Simulation summary

Task: estimate the ωB97M-V//ωB97X-D3(BJ) result for Si(O)H(OH)⁺ → O⁺ + SiH(OH) in the gas phase (remark: not checked against measurements).
Answer: dissociation energy at 0 K 9.55 eV

Q: What does ωB97M-V//ωB97X-D3(BJ) give for loss of H2O⁺ from gaseous BH3(OH2)⁺ to leave neutral BH3 (remark: not checked against measurements)?
A: The dissociation energy at 0 K is 3.50 eV.

Q: What does ωB97M-V//ωB97X-D3(BJ) give for the gas-phase dissociation GeH2(OMe)⁺ → GeH(OMe) + H⁺ (remark: not checked against measurements)?
A: The dissociation energy at 0 K is 7.89 eV.

Q: What does ωB97M-V//ωB97X-D3(BJ) give for loss of CO⁺ from gaseous Fe(C4H6)(CO)3⁺ to leave neutral Fe(C4H6)(CO)2 (ligand: butadiene) (remark: not checked against measurements; the double hybrid and the other functionals disagree; a ground state's spin is unsure)?
A: The dissociation energy at 0 K is 8.46 eV.

Q: What does ωB97M-V//ωB97X-D3(BJ) give for the gas-phase dissociation n-C3F7OCF=CF2⁺ → CF3CFCF2OCFCF2 + F⁺ (parent molecule: perfluoro(propyl vinyl ether)) (remark: not checked against measurements)?
A: The dissociation energy at 0 K is 13.05 eV.

Q: What does ωB97M-V//ωB97X-D3(BJ) give for the gas-phase dissociation Hf(vinyl)Cl3⁺ → Hf(vinyl)Cl2⁺ + Cl (remark: not checked against measurements)?
A: The dissociation energy at 0 K is 2.72 eV.

Task: estimate the ωB97M-V//ωB97X-D3(BJ) result for the gas-phase dissociation Bi(vinyl)⁻ → Bi + C2H3⁻ (remark: not checked against measurements).
Answer: dissociation energy at 0 K 2.68 eV

Q: What does ωB97M-V//ωB97X-D3(BJ) give for the gas-phase dissociation InCl2(Me-amd)⁻ → InCl(Me-amd)⁻ + Cl (Me-amd: N,N'-dimethylacetamidinato) (remark: not checked against measurements)?
A: The dissociation energy at 0 K is 2.91 eV.

Task: estimate the ωB97M-V//ωB97X-D3(BJ) result for CH⁺ formation from gaseous HCS⁺ by neutral loss of S (remark: not checked against measurements).
Answer: dissociation energy at 0 K 9.13 eV

Q: What does ωB97M-V//ωB97X-D3(BJ) give for the gas-phase dissociation WO(NMe2)⁺ → W(NMe2)⁺ + O (remark: not checked against measurements; a ground state's spin is unsure; spin-contaminated)?
A: The dissociation energy at 0 K is 6.50 eV.

Q: What does ωB97M-V//ωB97X-D3(BJ) give for the gas-phase dissociation InCl2(StBu)⁻ → InCl(StBu)⁻ + Cl (remark: not checked against measurements)?
A: The dissociation energy at 0 K is 2.96 eV.

Task: estimate the ωB97M-V//ωB97X-D3(BJ) result for the gas-phase dissociation ZrCl3(acac)⁻ → ZrCl3 + acac⁻ (acac: acetylacetonato) (remark: not checked against measurements).
Answer: dissociation energy at 0 K 4.12 eV